monoclinic ZrWSi$_2$ (space group P2$_1$/m, #11), on the lattice of WTiSi2; r2SCAN+SOC; calculated band-gap energy: 0.00 eV
rhombohedral ZnSnS$_2$ (space group R3m, #160), at 1 GPa; r2SCAN+rVV10; mean atomic volume: 23.7 Å³ per atom
rhombohedral ordered Hg$_{0.2}$Zn$_{0.8}$S$_{0.2}$Se$_{0.8}$ (space group R3m, #160); optB86b-vdW (remark: doubtful: it includes the strain energy of another functional's geometry); ΔE$_f$: -0.58 eV per atom
η-Ti3N2 (space group R-3m); GGA-PBEsol; c$_{33}$: 423.3 GPa; c$_{44}$: 63.08 GPa; Poisson's ratio (Hill): 0.300; longitudinal sound velocity v$_l$ (polycrystalline): 8.154 km/s; isotropic aggregate V$_S$: 4.355 km/s; θ$_D$^el: 652.5 K
CuBiS2 (space group R-3m); WC; ΔE$_f$: -0.20 eV per atom; vs expt.: CuBiS2 (Pnma): formation enthalpy -138.2 kJ/mol, or -0.3581 eV/atom (298 K, EMF)
rhombohedral NbLaBa$_2$O$_6$ (space group R-3, #148); GAM; mean high-frequency relative permittivity: 4.809; directionally averaged long-wavelength refractive index: 2.193; signed birefringence (n$_ε$ − n$_ω$): -0.024
trigonal Ca$_2$H$_2$O$_2$ClBr (space group P3m1, #156); HSE; calculated minimum direct band gap: 5.703 eV
trigonal PtVS$_3$Te (space group P3m1, #156); rVV10; lowest zone-centre optic mode frequency (negative when imaginary): 24.25 1/cm
BeCdSe2 (space group Pmn21); r²SCAN; ΔE$_f$: -0.79 eV per atom
orthorhombic Hg$_3$BeSe$_2$Te$_2$ (space group Pmm2, #25); PET-OMat-S+D3(BJ) (machine-learned potential); mean atomic volume: 28.5 Å³ per atom
hexagonal TiBaAs$_2$ (space group P6$_3$/mmc, #194); HSE; mean atomic volume: 24.4 Å³ per atom
trigonal GaB$_2$NAs$_2$ (space group P3m1, #156), at 3 GPa; MS0; mean atomic volume: 12.9 Å³ per atom